First-principles data

Task: estimate the DFT (r2SCAN) result for Fe6PdPt3 (P2_1/m).
Answer: magnetic moment 2.0 μB/atom

Task: estimate the DFT (r2SCAN) result for ullmannite-type PdSbTe.
Answer: shear modulus 35.7 GPa, Young's modulus 94.0 GPa, Poisson ratio 0.32, density 8.18 g/cm³, hydrostatic bulk modulus 85.4 GPa and universal anisotropy index 0.18

Task: estimate the DFT (r2SCAN) result for Sr2Ag3InSn4 (P-4m2).
Answer: resistivity times mean free path along worst axis 114 ×10⁻¹⁶ Ω m²

Task: estimate the r2SCAN+rVV10 result for CsTlAg2Br6 (R3).
Answer: hole mass (in the ab plane) 2.1 m_e and hole mass (along c) 0.84 m_e

Task: estimate the r2SCAN+rVV10 shifted to the HSE06 gap result for K8SnSb4 (Fd-3m).
Answer: direct absorption at 589 nm 7.5 per μm and efficiency of an ideal solar cell 0.5 μm thick by direct absorption 26.7 %

Q: What does DFT (r2SCAN) give for the 193Ir Mössbauer spectrum of HfNiIrPt (Pmmm)?
A: The isomer shift against Ir metal (Ir) is 0.48 mm/s.

Task: estimate the r2SCAN+rVV10 result for EuMnBi2 (I4/mmm).
Answer: volume 28 Å³/atom

Task: estimate the DFT (r2SCAN) result for Sc3CuAl3Ge2 (P-62m).
Answer: quadrupole coupling size (Cu) 9.40 MHz, highest NQR line (Cu) 4.70 MHz, field gradient Vzz (Al) -0.81 ×10²¹ V/m², field gradient's asymmetry (Al) 0.64, quadrupole coupling size (Al) 2.87 MHz and highest NQR line (Al) 0.806 MHz